Computed values

Q: What does r²SCAN give for carbon at the coincidence-lattice interface of iridium (111) with the nitrogen-terminated (0001) face of WC-type TaN (substitutional at the most loosely packed Ir site, 1.02 nm² per solute, 16:13 supercell matching, rotation 13.9°, in-plane strain in TaN of 2.7% and 2.7%) (remark: not checked against measurements; an idealized interface, with no sites tried inside the TaN; the solute relaxes over 1 Å off that site)?
A: The segregation energy with respect to the interstitial solute in bulk Ir (negative if bound) is -2.02 eV.

Q: What does RPBE give for N in the Σ5 (001) twist grain boundary of FCC Ir (solute concentration at the boundary of 1 atom/0.74 nm²) (remark: the same calculation in r2SCAN missed its lab check)?
A: The segregation energy at the most stable site, relative to an interstitial site in bulk Ir (negative = favorable segregation) is -1.48 eV.